DFT results

r2SCAN+SOC run on ordered CdSnSb1.5As0.5 in C2, monoclinic, holes (remark: The undoped crystal's own electrons and holes change the coefficient by 10 μV/K or more up to 10¹⁹ per cm³ at 300 K, up to 10¹⁹ at 600 K and up to 10²⁰ at 900 K, and the second set's often at heavier doping and lower temperature too. Those values, of which some even have their sign reversed, hang on the gap, and on giving electrons and holes the same relaxation time. r2SCAN usually makes a gap too narrow. HSE06 gives these bands a gap of 0.04 eV) finished: absolute Seebeck coefficient S(T = 600 K) at doping level N = 1e+18 cm⁻³ = -54 uV/K, absolute Seebeck coefficient S(T = 600 K) at doping level N = 1e+19 cm⁻³ = 117 uV/K, absolute Seebeck coefficient S(T = 600 K) at doping level N = 1e+20 cm⁻³ = 141 uV/K, absolute Seebeck coefficient S(T = 600 K) at doping level N = 1e+21 cm⁻³ = 59 uV/K
HSE06+SOC run on Sr3Ga2P4 in C2/c, holes finished: absolute Seebeck coefficient S(T = 600 K) at doping level N = 1e+18 cm⁻³ = 495 uV/K, absolute Seebeck coefficient S(T = 600 K) at doping level N = 1e+19 cm⁻³ = 300 uV/K, absolute Seebeck coefficient S(T = 600 K) at doping level N = 1e+20 cm⁻³ = 133 uV/K, absolute Seebeck coefficient S(T = 600 K) at doping level N = 1e+21 cm⁻³ = 54 uV/K
r2SCAN+SOC run on Ti2ReB2 in P4/mbm, holes (remark: The undoped crystal's own electrons and holes change the coefficient by 10 μV/K or more up to 10²¹ per cm³ at 300 K, up to 10²¹ at 600 K and up to 10²¹ at 900 K, and the second set's often at heavier doping and lower temperature too. Those values hang on the overlap, and on giving electrons and holes the same relaxation time. r2SCAN can close a real gap. HSE06 gives these bands no gap) finished: absolute Seebeck coefficient S(T = 600 K) at doping level N = 1e+18 cm⁻³ = 6 uV/K, absolute Seebeck coefficient S(T = 600 K) at doping level N = 1e+19 cm⁻³ = 6 uV/K, absolute Seebeck coefficient S(T = 600 K) at doping level N = 1e+20 cm⁻³ = 6 uV/K, absolute Seebeck coefficient S(T = 600 K) at doping level N = 1e+21 cm⁻³ = 9 uV/K
HSE06+SOC run on SrAgAsO4 in Cmcm, orthorhombic, holes finished: absolute Seebeck coefficient S(T = 600 K) at doping level N = 1e+18 cm⁻³ = 753 uV/K, absolute Seebeck coefficient S(T = 600 K) at doping level N = 1e+19 cm⁻³ = 555 uV/K, absolute Seebeck coefficient S(T = 600 K) at doping level N = 1e+20 cm⁻³ = 358 uV/K, absolute Seebeck coefficient S(T = 600 K) at doping level N = 1e+21 cm⁻³ = 171 uV/K
HSE06+SOC run on SrO2 in Pnma, orthorhombic, electrons finished: absolute Seebeck coefficient S(T = 600 K) at doping level N = 1e+18 cm⁻³ = -652 uV/K, absolute Seebeck coefficient S(T = 600 K) at doping level N = 1e+19 cm⁻³ = -455 uV/K, absolute Seebeck coefficient S(T = 600 K) at doping level N = 1e+20 cm⁻³ = -262 uV/K, absolute Seebeck coefficient S(T = 600 K) at doping level N = 1e+21 cm⁻³ = -99 uV/K
HSE06+SOC run on NaScGe2O6 in C2/c, holes finished: absolute Seebeck coefficient S(T = 600 K) at doping level N = 1e+18 cm⁻³ = 783 uV/K, absolute Seebeck coefficient S(T = 600 K) at doping level N = 1e+19 cm⁻³ = 585 uV/K, absolute Seebeck coefficient S(T = 600 K) at doping level N = 1e+20 cm⁻³ = 388 uV/K, absolute Seebeck coefficient S(T = 600 K) at doping level N = 1e+21 cm⁻³ = 201 uV/K
HSE06 run on SmMgGa in P-62m, hexagonal, electrons finished: absolute Seebeck coefficient S(T = 600 K) at doping level N = 1e+18 cm⁻³ = -29 uV/K, absolute Seebeck coefficient S(T = 600 K) at doping level N = 1e+19 cm⁻³ = -29 uV/K, absolute Seebeck coefficient S(T = 600 K) at doping level N = 1e+20 cm⁻³ = -32 uV/K, absolute Seebeck coefficient S(T = 600 K) at doping level N = 1e+21 cm⁻³ = -42 uV/K
r2SCAN+SOC run on Ca2B2O5 in P21/c, electrons finished: absolute Seebeck coefficient S(T = 600 K) at doping level N = 1e+18 cm⁻³ = -503 uV/K, absolute Seebeck coefficient S(T = 600 K) at doping level N = 1e+19 cm⁻³ = -308 uV/K, absolute Seebeck coefficient S(T = 600 K) at doping level N = 1e+20 cm⁻³ = -132 uV/K
r2SCAN+SOC run on YAg2SbS4 in P2/m, monoclinic, electrons (remark: The undoped crystal's own electrons and holes change the coefficient by 10 μV/K or more up to 10¹⁸ per cm³ at 600 K and up to 10¹⁹ at 900 K, and the second set's often at heavier doping and lower temperature too. Those values hang on the gap, and on giving electrons and holes the same relaxation time. r2SCAN usually makes a gap too narrow. HSE06 gives these bands a gap of 0.79 eV) finished: absolute Seebeck coefficient S(T = 600 K) at doping level N = 1e+18 cm⁻³ = -441 uV/K, absolute Seebeck coefficient S(T = 600 K) at doping level N = 1e+19 cm⁻³ = -331 uV/K, absolute Seebeck coefficient S(T = 600 K) at doping level N = 1e+20 cm⁻³ = -172 uV/K, absolute Seebeck coefficient S(T = 600 K) at doping level N = 1e+21 cm⁻³ = -72 uV/K
HSE06+SOC run on berlinite (AlPO4) in P3121, trigonal, holes (remark: The holes are so heavy that they may hop rather than move in bands, which the calculation assumes) finished: absolute Seebeck coefficient S(T = 600 K) at doping level N = 1e+18 cm⁻³ = 836 uV/K, absolute Seebeck coefficient S(T = 600 K) at doping level N = 1e+19 cm⁻³ = 638 uV/K, absolute Seebeck coefficient S(T = 600 K) at doping level N = 1e+20 cm⁻³ = 439 uV/K, absolute Seebeck coefficient S(T = 600 K) at doping level N = 1e+21 cm⁻³ = 242 uV/K
r2SCAN+SOC run on GeSe in R-3m, rhombohedral, holes (remark: The undoped crystal's own electrons and holes change the coefficient by 10 μV/K or more up to 10¹⁹ per cm³ at 300 K, up to 10²⁰ at 600 K and up to 10²⁰ at 900 K, and the second set's often at heavier doping and lower temperature too. Those values, of which some even have their sign reversed, hang on the gap, and on giving electrons and holes the same relaxation time. r2SCAN usually makes a gap too narrow. HSE06 gives these bands a gap of 0.19 eV) finished: absolute Seebeck coefficient S(T = 600 K) at doping level N = 1e+18 cm⁻³ = -87 uV/K, absolute Seebeck coefficient S(T = 600 K) at doping level N = 1e+19 cm⁻³ = -62 uV/K, absolute Seebeck coefficient S(T = 600 K) at doping level N = 1e+20 cm⁻³ = 93 uV/K
r2SCAN+SOC run on BaTl2 in P63/mmc, hexagonal, holes (remark: The undoped crystal's own electrons and holes change the coefficient by 10 μV/K or more up to 10²⁰ per cm³ at 300 K, up to 10²⁰ at 600 K and up to 10²¹ at 900 K, and the second set's often at heavier doping and lower temperature too. Those values, of which some even have their sign reversed, hang on the overlap, and on giving electrons and holes the same relaxation time. r2SCAN can close a real gap. HSE06 gives these bands no gap) finished: absolute Seebeck coefficient S(T = 600 K) at doping level N = 1e+18 cm⁻³ = -27 uV/K, absolute Seebeck coefficient S(T = 600 K) at doping level N = 1e+19 cm⁻³ = -26 uV/K, absolute Seebeck coefficient S(T = 600 K) at doping level N = 1e+20 cm⁻³ = -11 uV/K, absolute Seebeck coefficient S(T = 600 K) at doping level N = 1e+21 cm⁻³ = 22 uV/K
r2SCAN+SOC run on Sr6BiAl(BO3)6 in R-3, rhombohedral, electrons (remark: The electrons are so heavy that they may hop rather than move in bands, which the calculation assumes) finished: absolute Seebeck coefficient S(T = 600 K) at doping level N = 1e+18 cm⁻³ = -731 uV/K, absolute Seebeck coefficient S(T = 600 K) at doping level N = 1e+19 cm⁻³ = -532 uV/K, absolute Seebeck coefficient S(T = 600 K) at doping level N = 1e+20 cm⁻³ = -332 uV/K, absolute Seebeck coefficient S(T = 600 K) at doping level N = 1e+21 cm⁻³ = -118 uV/K
r2SCAN+SOC run on SbO2 in Pna21, orthorhombic, electrons finished: absolute Seebeck coefficient S(T = 600 K) at doping level N = 1e+18 cm⁻³ = -610 uV/K, absolute Seebeck coefficient S(T = 600 K) at doping level N = 1e+19 cm⁻³ = -412 uV/K, absolute Seebeck coefficient S(T = 600 K) at doping level N = 1e+20 cm⁻³ = -219 uV/K, absolute Seebeck coefficient S(T = 600 K) at doping level N = 1e+21 cm⁻³ = -64 uV/K
HSE06 run on huntite-type TmAl3(BO3)4, holes (remark: The holes are so heavy that they may hop rather than move in bands, which the calculation assumes) finished: absolute Seebeck coefficient S(T = 600 K) at doping level N = 1e+18 cm⁻³ = 933 uV/K, absolute Seebeck coefficient S(T = 600 K) at doping level N = 1e+19 cm⁻³ = 736 uV/K, absolute Seebeck coefficient S(T = 600 K) at doping level N = 1e+20 cm⁻³ = 537 uV/K, absolute Seebeck coefficient S(T = 600 K) at doping level N = 1e+21 cm⁻³ = 342 uV/K
r2SCAN+SOC run on Li2CN2 in I4/mmm, tetragonal, electrons finished: absolute Seebeck coefficient S(T = 600 K) at doping level N = 1e+18 cm⁻³ = -584 uV/K, absolute Seebeck coefficient S(T = 600 K) at doping level N = 1e+19 cm⁻³ = -387 uV/K, absolute Seebeck coefficient S(T = 600 K) at doping level N = 1e+20 cm⁻³ = -202 uV/K, absolute Seebeck coefficient S(T = 600 K) at doping level N = 1e+21 cm⁻³ = -69 uV/K
HSE06+SOC run on baddeleyite-type ScOF, electrons finished: absolute Seebeck coefficient S(T = 600 K) at doping level N = 1e+18 cm⁻³ = -808 uV/K, absolute Seebeck coefficient S(T = 600 K) at doping level N = 1e+19 cm⁻³ = -610 uV/K, absolute Seebeck coefficient S(T = 600 K) at doping level N = 1e+20 cm⁻³ = -413 uV/K, absolute Seebeck coefficient S(T = 600 K) at doping level N = 1e+21 cm⁻³ = -225 uV/K
r2SCAN+SOC run on Cu2HgSiSe4 in I-42m, tetragonal, holes (remark: The undoped crystal's own electrons and holes change the coefficient by 10 μV/K or more up to 10¹⁸ per cm³ at 300 K, up to 10¹⁹ at 600 K and up to 10²⁰ at 900 K, and the second set's often at heavier doping and lower temperature too. Those values, of which some even have their sign reversed, hang on the gap, and on giving electrons and holes the same relaxation time. r2SCAN usually makes a gap too narrow. HSE06 gives these bands a gap of 0.88 eV) finished: absolute Seebeck coefficient S(T = 600 K) at doping level N = 1e+18 cm⁻³ = -96 uV/K, absolute Seebeck coefficient S(T = 600 K) at doping level N = 1e+19 cm⁻³ = 275 uV/K, absolute Seebeck coefficient S(T = 600 K) at doping level N = 1e+20 cm⁻³ = 292 uV/K, absolute Seebeck coefficient S(T = 600 K) at doping level N = 1e+21 cm⁻³ = 138 uV/K
HSE06+SOC run on Bi3O4F in P2/c, monoclinic, holes finished: absolute Seebeck coefficient S(T = 600 K) at doping level N = 1e+18 cm⁻³ = 677 uV/K, absolute Seebeck coefficient S(T = 600 K) at doping level N = 1e+19 cm⁻³ = 479 uV/K, absolute Seebeck coefficient S(T = 600 K) at doping level N = 1e+20 cm⁻³ = 282 uV/K, absolute Seebeck coefficient S(T = 600 K) at doping level N = 1e+21 cm⁻³ = 97 uV/K
r2SCAN+SOC run on titanite-type CaAlTaO5, holes finished: absolute Seebeck coefficient S(T = 600 K) at doping level N = 1e+18 cm⁻³ = 777 uV/K, absolute Seebeck coefficient S(T = 600 K) at doping level N = 1e+19 cm⁻³ = 579 uV/K, absolute Seebeck coefficient S(T = 600 K) at doping level N = 1e+20 cm⁻³ = 381 uV/K, absolute Seebeck coefficient S(T = 600 K) at doping level N = 1e+21 cm⁻³ = 190 uV/K
HSE06+SOC run on Sb2AsS2 in C2/m, monoclinic, electrons finished: absolute Seebeck coefficient S(T = 600 K) at doping level N = 1e+18 cm⁻³ = -482 uV/K, absolute Seebeck coefficient S(T = 600 K) at doping level N = 1e+19 cm⁻³ = -293 uV/K, absolute Seebeck coefficient S(T = 600 K) at doping level N = 1e+20 cm⁻³ = -132 uV/K, absolute Seebeck coefficient S(T = 600 K) at doping level N = 1e+21 cm⁻³ = -71 uV/K
r2SCAN+SOC run on Mg3Ta6O11 in P-3m1, trigonal, holes (remark: The undoped crystal's own electrons and holes change the coefficient by 10 μV/K or more up to 10¹⁹ per cm³ at 600 K and up to 10²⁰ at 900 K, and the second set's often at heavier doping and lower temperature too. Those values, of which some even have their sign reversed, hang on the gap, and on giving electrons and holes the same relaxation time. r2SCAN usually makes a gap too narrow. HSE06 gives these bands a gap of 1.17 eV) finished: absolute Seebeck coefficient S(T = 600 K) at doping level N = 1e+18 cm⁻³ = 33 uV/K, absolute Seebeck coefficient S(T = 600 K) at doping level N = 1e+19 cm⁻³ = 397 uV/K, absolute Seebeck coefficient S(T = 600 K) at doping level N = 1e+20 cm⁻³ = 265 uV/K, absolute Seebeck coefficient S(T = 600 K) at doping level N = 1e+21 cm⁻³ = 108 uV/K
HSE06+SOC run on Sr2IrNbO6 in C2/m, monoclinic, holes finished: absolute Seebeck coefficient S(T = 600 K) at doping level N = 1e+18 cm⁻³ = 800 uV/K, absolute Seebeck coefficient S(T = 600 K) at doping level N = 1e+19 cm⁻³ = 601 uV/K, absolute Seebeck coefficient S(T = 600 K) at doping level N = 1e+20 cm⁻³ = 403 uV/K, absolute Seebeck coefficient S(T = 600 K) at doping level N = 1e+21 cm⁻³ = 208 uV/K
r2SCAN+SOC run on Cu2HgSiTe2S2 in C2, monoclinic, holes (remark: The undoped crystal's own electrons and holes change the coefficient by 10 μV/K or more up to 10¹⁸ per cm³ at 600 K and up to 10¹⁹ at 900 K, and the second set's often at heavier doping and lower temperature too. Those values, of which some even have their sign reversed, hang on the gap, and on giving electrons and holes the same relaxation time. r2SCAN usually makes a gap too narrow. HSE06 gives these bands a gap of 0.96 eV) finished: absolute Seebeck coefficient S(T = 600 K) at doping level N = 1e+18 cm⁻³ = 224 uV/K, absolute Seebeck coefficient S(T = 600 K) at doping level N = 1e+19 cm⁻³ = 355 uV/K, absolute Seebeck coefficient S(T = 600 K) at doping level N = 1e+20 cm⁻³ = 206 uV/K, absolute Seebeck coefficient S(T = 600 K) at doping level N = 1e+21 cm⁻³ = 115 uV/K
HSE06+SOC run on LiCaSb in Pnma, orthorhombic, electrons finished: absolute Seebeck coefficient S(T = 600 K) at doping level N = 1e+18 cm⁻³ = -621 uV/K, absolute Seebeck coefficient S(T = 600 K) at doping level N = 1e+19 cm⁻³ = -423 uV/K, absolute Seebeck coefficient S(T = 600 K) at doping level N = 1e+20 cm⁻³ = -231 uV/K, absolute Seebeck coefficient S(T = 600 K) at doping level N = 1e+21 cm⁻³ = -81 uV/K
r2SCAN+SOC run on BiB2O4F in P32, trigonal, holes (remark: The holes are so heavy that they may hop rather than move in bands, which the calculation assumes) finished: absolute Seebeck coefficient S(T = 600 K) at doping level N = 1e+18 cm⁻³ = 828 uV/K, absolute Seebeck coefficient S(T = 600 K) at doping level N = 1e+19 cm⁻³ = 630 uV/K, absolute Seebeck coefficient S(T = 600 K) at doping level N = 1e+20 cm⁻³ = 431 uV/K, absolute Seebeck coefficient S(T = 600 K) at doping level N = 1e+21 cm⁻³ = 232 uV/K
HSE06+SOC run on CsLiSO3·2H2O in Cm, monoclinic, electrons finished: absolute Seebeck coefficient S(T = 600 K) at doping level N = 1e+18 cm⁻³ = -659 uV/K, absolute Seebeck coefficient S(T = 600 K) at doping level N = 1e+19 cm⁻³ = -461 uV/K, absolute Seebeck coefficient S(T = 600 K) at doping level N = 1e+20 cm⁻³ = -266 uV/K, absolute Seebeck coefficient S(T = 600 K) at doping level N = 1e+21 cm⁻³ = -101 uV/K
r2SCAN+SOC run on MgCu4Sn in F-43m, cubic, holes (remark: The undoped crystal's own electrons and holes change the coefficient by 10 μV/K or more up to 10²¹ per cm³ at 300 K, up to 10²¹ at 600 K and up to 10²¹ at 900 K, and the second set's often at heavier doping and lower temperature too. Those values hang on the overlap, and on giving electrons and holes the same relaxation time. r2SCAN can close a real gap. HSE06 gives these bands no gap) finished: absolute Seebeck coefficient S(T = 600 K) at doping level N = 1e+18 cm⁻³ = 11 uV/K, absolute Seebeck coefficient S(T = 600 K) at doping level N = 1e+19 cm⁻³ = 11 uV/K, absolute Seebeck coefficient S(T = 600 K) at doping level N = 1e+20 cm⁻³ = 12 uV/K, absolute Seebeck coefficient S(T = 600 K) at doping level N = 1e+21 cm⁻³ = 16 uV/K
HSE06+SOC run on CaSnO3 in Pnma, electrons finished: absolute Seebeck coefficient S(T = 600 K) at doping level N = 1e+18 cm⁻³ = -462 uV/K, absolute Seebeck coefficient S(T = 600 K) at doping level N = 1e+19 cm⁻³ = -268 uV/K, absolute Seebeck coefficient S(T = 600 K) at doping level N = 1e+20 cm⁻³ = -103 uV/K
r2SCAN+SOC run on LiCaN in Pnma, holes finished: absolute Seebeck coefficient S(T = 600 K) at doping level N = 1e+18 cm⁻³ = 817 uV/K, absolute Seebeck coefficient S(T = 600 K) at doping level N = 1e+19 cm⁻³ = 618 uV/K, absolute Seebeck coefficient S(T = 600 K) at doping level N = 1e+20 cm⁻³ = 422 uV/K, absolute Seebeck coefficient S(T = 600 K) at doping level N = 1e+21 cm⁻³ = 236 uV/K
r2SCAN+SOC run on parakeldyshite (Na2ZrSi2O7), electrons finished: absolute Seebeck coefficient S(T = 600 K) at doping level N = 1e+18 cm⁻³ = -611 uV/K, absolute Seebeck coefficient S(T = 600 K) at doping level N = 1e+19 cm⁻³ = -414 uV/K, absolute Seebeck coefficient S(T = 600 K) at doping level N = 1e+20 cm⁻³ = -229 uV/K, absolute Seebeck coefficient S(T = 600 K) at doping level N = 1e+21 cm⁻³ = -94 uV/K
r2SCAN+SOC run on Ag2HgSnTe3S in Cm, monoclinic, electrons (remark: The undoped crystal's own electrons and holes change the coefficient by 10 μV/K or more up to 10¹⁸ per cm³ at 300 K, up to 10¹⁹ at 600 K and up to 10¹⁹ at 900 K, and the second set's often at heavier doping and lower temperature too. Those values hang on the gap, and on giving electrons and holes the same relaxation time. r2SCAN usually makes a gap too narrow. HSE06 gives these bands a gap of 0.43 eV) finished: absolute Seebeck coefficient S(T = 600 K) at doping level N = 1e+18 cm⁻³ = -143 uV/K, absolute Seebeck coefficient S(T = 600 K) at doping level N = 1e+19 cm⁻³ = -198 uV/K, absolute Seebeck coefficient S(T = 600 K) at doping level N = 1e+20 cm⁻³ = -108 uV/K